Formula	Theory	Remark	log10 of the rate constant for desorption in s⁻¹ at 200 °C	log10 of the rate constant for desorption in s⁻¹ at 300 °C	log10 of the rate constant for desorption in s⁻¹ at 400 °C
CH₃N(CH₃)CH₂CH₂NCH₂/NiAl(100) (Al-terminated)	detailed balance with unit sticking on r²SCAN+rVV10//rev-vdW-DF2	the same calculation in rev-vdW-DF2 missed its lab check on binding energies	-18.3	-11.5	-6.8
CH₃CHCHC(CH₃)O/RuAl(110) with mixed Al/Ru termination	detailed balance with unit sticking on r²SCAN+rVV10//rev-vdW-DF2	the same calculation in rev-vdW-DF2 missed its lab check on binding energies; the slab's lower magnetic state isn't used	-8.8	-3.9	-0.5
AlH(CH₃)I* on Al/Cu-terminated η2-CuAl(001), Miller indices in the b < c < a setting	detailed balance with unit sticking on r²SCAN+rVV10//rev-vdW-DF2	the same calculation in rev-vdW-DF2 missed its lab check on binding energies	-6.5	-2.3	0.6
CH₃OH/Ni₂Al₃(101̄1) (Al-terminated)	detailed balance with unit sticking on RPBE//rev-vdW-DF2	the same calculation in rev-vdW-DF2 missed its lab check on binding energies	11.8	12.5	12.9
Al(CH3CH(CH2)CH3)2Cp adsorbed on Al/Cu-terminated θ-CuAl2(101)	detailed balance with unit sticking on rev-vdW-DF2	this method missed its lab check on binding energies	4.1	6.7	8.4